{"formula": "RhZn7", "sg": "Fm-3m, No. 225", "xc": "hybrid DFT (HSE06)", "theoretical bandgap energy [eV]": 0.00}